Simulation summary

We ran PBEsol on Sn3Ge2Si3 [P3m1] and found that its lowest optical-branch frequency at the BZ center (negative for an imaginary mode) is 32.50 1/cm.
When GaAl4N2P3 [I-4m2] (+0.8% biaxial strain in the (001) plane) is calculated with PET-OMat-S (machine-learned potential), the lowest optical-branch frequency at the BZ center (negative for an imaginary mode) is 92.01 1/cm.
When intermetallic V6WPt [I4/mmm] is calculated with HSE06 (remark: without LO-TO splitting), the top zone-centre optical mode is 341 1/cm.
When the molybdenum vanadium carbide Mo4V2C3 [P31m] is calculated with SCAN, the formation energy is -0.3 eV per atom.
When LiTiNO [P-6m2] is calculated with TASK (remark: doubtful), the conduction-band effective mass is 0.70 m₀.
When the scandium gallium aluminum nitride Sc3Ga2Al2N7 [R-3m] is calculated with PET-OMat-S (machine-learned potential), the compression modulus is 211 GPa.
We ran LAK on intermetallic NiAl2 [P-62m] and found that its formation energy is -0.4 eV per atom.
We ran PET-OMat-S (machine-learned potential) on intermetallic Ta2Rh [I4/mcm] and found that its VRH shear modulus G is 55.47 GPa, its E_VRH is 153.3 GPa, its second-order elastic constant C11 is 299.9 GPa, its second-order elastic constant C12 is 208.7 GPa, its second-order elastic constant C13 is 146.6 GPa and its second-order elastic constant C33 is 351.4 GPa.
We ran PET-MAD-S 1.6 (machine-learned potential) on intermetallic BaPdLi2 [R-3m] and found that its formation energy is -0.2 eV per atom.
When Sr2PdAgP2 [P-6m2] is calculated with PET-OMat-S (machine-learned potential), the VRH shear modulus G is 28.67 GPa, the E_VRH is 74.56 GPa, the second-order elastic constant C11 is 122.4 GPa, the second-order elastic constant C12 is 66.43 GPa, the second-order elastic constant C13 is 33.03 GPa and the second-order elastic constant C33 is 78.32 GPa.
When LuInTe2 [R3m] is calculated with PBEsol, the compression modulus is 34 GPa.
When AlGa3N3P [P3m1] is calculated with MACE-MPA-0 (machine-learned potential), the lowest optical-branch frequency at the BZ center (negative for an imaginary mode) is 78.69 1/cm.
We ran HISS on the scandium gallium silicide Sc4Ga5Si3 [Cm] (remark: doubtful: the cell and its end members may not have kept one structure) and found that its E_mix (ref. ScSi2 and ScGa2, both Cmcm) is 46.85 meV/atom.
When V2Nb2CN3 [Pm] is calculated with r2SCAN, the a is 5.217 Å, the b-axis lattice constant is 3.055 Å, the c lattice constant is 5.280 Å, the density is 7.160 g cm⁻³, the avg. NN distance r_NN is 2.082 Å and the conventional-cell β is 109.6 deg.
When L12 NiPt3 [Pm-3m] is calculated with LDA, the lowest optical-branch frequency at the BZ center (negative for an imaginary mode) is 125.5 1/cm.
When PbMg2SiPAs3 [P1] is calculated with HSE06, the lowest optical-branch frequency at the BZ center (negative for an imaginary mode) is 67.60 1/cm.
When Si4C3Ge [P-43m] (at 3 GPa) is calculated with PBEsol, the volume per atom is 12 Å³ per atom.
When the lanthanum scandium indium nitride LaSc2In2N5 [Imm2] is calculated with PBEsol, the formation energy is -0.9 eV per atom.
We ran HSE06 on the strontium tungsten oxide Sr2WO5 [C2/c] and found that its volume per atom is 15 Å³ per atom.
When TiWO5 [Amm2] is calculated with r2SCAN, the lowest optical-branch frequency at the BZ center (negative for an imaginary mode) is -353.8 1/cm.
We ran PBEsol on the lutetium aluminum oxide LuAl3O6 [R3] and found that its static ε_r is 13.
When the potassium rhodium selenide KRhSe2 [R-3m] is calculated with PET-OMat-S (machine-learned potential), the VRH shear modulus G is 28.19 GPa, the E_VRH is 71.27 GPa, the second-order elastic constant C11 is 113.0 GPa, the second-order elastic constant C12 is 30.84 GPa, the second-order elastic constant C13 is 30.25 GPa and the second-order elastic constant C33 is 62.39 GPa.
We ran EV93 on the strontium scandium sulfide SrSc2S4 [I422] and found that its hole effective mass m_h* harmonically averaged over directions is 1.344 m₀.
We ran PBEsol on WTiSi4 [P4/nmm] and found that its formation energy is -0.5 eV per atom.
We ran BEEF-vdW on Y2NO [C2/m] and found that its calculated E_gap is 0.0 eV.
When the scandium calcium tin oxide Sc2CaSnO6 [R3] is calculated with r2SCAN, the lowest optical-branch frequency at the BZ center (negative for an imaginary mode) is 172.8 1/cm, the direction-averaged optical dielectric constant is 4.038, the n_avg (long-wavelength limit, mean over directions) is 2.010 and the optical anisotropy Δn (n_e − n_o) is -0.064.
We ran PBEsol on intermetallic Mn2Co3Al [Cmmm] (biaxially strained by +2.25% in the (100) plane) and found that its volume per atom is 11 Å³ per atom.
When the zirconium tantalum niobium oxide Zr2TaNb5O12 [P1] is calculated with SevenNet-0 (machine-learned potential), the compression modulus is 119 GPa.
When intermetallic CoNi5 [P4/mmm] (under uniaxial strain of +1.6% in the [110] direction) is calculated with r2SCAN+SOC, the near-Fermi-level density of states (DOS, window half-width ≈ 0.2 eV) is 1.107 states/eV per atom, the largest on-site spin moment is 1.945 Bohr magnetons and the max. abs. orbital moment on a single atom is 0.071 Bohr magnetons.
When Ga3AlPBiAs2 [Pm] is calculated with PET-MAD-S 1.6 (machine-learned potential), the volume per atom is 24 Å³ per atom.
When ZrV3P2 [I4mm] is calculated with PET-OMat-S (machine-learned potential), the volume per atom is 14 Å³ per atom.
We ran r2SCAN on YZr2N3 [I4/mmm] (-0.5% biaxial strain in the (001) plane) and found that its volume per atom is 13 Å³ per atom.